hexagonal YAlO3 (P63/mmc) by r2SCAN with independent particles and HSE06's gap, at 589 nm → real part of the complex refractive index at 589 nm 1.86 [experiment: YAlO3 (Pnma): refractive index 1.96]
AgLaOTe (P4/nmm), gap: HSE06, wavelength: 589, thickness: 500 by PBE with independent particles and HSE06's gap, at 589 nm → real part of the complex refractive index at 589 nm 3.09, Δn(589 nm) 0.020
ZnSnTe$_{5}$ (I-4), gap: own, wavelength: 589, thickness: 500 by r2SCAN+rVV10 with independent particles and r2SCAN+rVV10's gap, at 589 nm → real part of the complex refractive index at 589 nm 4.98, Δn(589 nm) 1.281
tetragonal zircon BiVO$_{4}$ (I4$_{1}$/amd) by r2SCAN with independent particles and HSE06's gap, at 589 nm → real part of the complex refractive index at 589 nm 2.38 [experiment: BiVO4 (phase not stated): refractive index 2.45 (at 670 nm, mean index)]
PtTl2Cl6 (Fm-3m), gap: HSE06, wavelength: 589, thickness: 500 by r2SCAN+rVV10 with independent particles and HSE06's gap, at 589 nm → real part of the complex refractive index at 589 nm 2.26, Δn(589 nm) 0.000
AlTh$_{2}$TaO$_{8}$ (P2) by r2SCAN with independent particles and HSE06's gap, at 589 nm → real part of the complex refractive index at 589 nm 2.06